- bilayer of α-In2Se3-type Al2Te3 (fourfold side up) on α-In2Se3-type Al2Te3 (fourfold side down) with its upper layer shifted 7/12 of the cell's long diagonal from AbBcA AbCcA stacking, sites lettered from the bottom, anions in capitals, AbBcA BcAaB is at 1/3: r²SCAN+rVV10 (remark: not checked against measurements) energy relative to AbBcA BcAaB stacking 18.64 meV per unit cell, interlayer spacing between the facing atomic planes 3.651 Å
- CH3O on Ru(10-15) in the presence of preadsorbed EtCp (1.8 ligands/nm²), 1.69 nm² surface supercell: r²SCAN+rVV10//rev-vdW-DF2 (remark: the same calculation in rev-vdW-DF2 missed its lab check on clean surfaces; the clean surface's cell may differ in width) change in adsorption energy from the clean surface (positive if weaker) 0.08 eV